Simulation summary

pyrite-type PbO2, (110) surface plane, film 7.6 angstroms in thickness
functional: HSE06
computed minimum direct band gap: 0.936 eV

AlMoWTi [#216], neutral vacancy on the Al sublattice (VAl), supercell size: 32 atoms
functional: r2SCAN
density of states within about 0.4 eV of the Fermi energy: 0.652 states/eV per atom